Crystal  Space group  Case  Method  Remark  D(E) averaged from about 0.4 eV below to about 0.4 eV above EF [states/eV per atom]
Pt2NiCuAl2  #160  neutral copper-site vacancy (VCu), 24-atom cell  r2SCAN  -  0.520
Ta4AlS8  #216  bromine replacing sulfur (BrS) (3-fold site), 3.12% Br  r2SCAN  doubtful: the cells may differ in a second way, such as a distortion that only some of them made, so their differences needn't come from the stated change  0.267
YScIr  #157  zirconium replacing yttrium (ZrY), 1 in 9  HSE06  -  0.810
TiTaMoRu  #216  hafnium replacing tantalum (HfTa), 1 in 8  r2SCAN  -  0.693
Au2AgIn2Sn  #115  nickel replacing gold (NiAu), 1 in 8  HISS  -  0.312
HfZr6N7  I4/mmm  C substituting for N (site 1 of 4), 14.3% C  PBEsol  -  0.297
Sc2Ge  P4/nmm  -  SOGGA  -  0.914
Pd3AgCu2  P4/mmm  neutral Ag vacancy, 24-atom cell  PBEsol  doubtful  1.197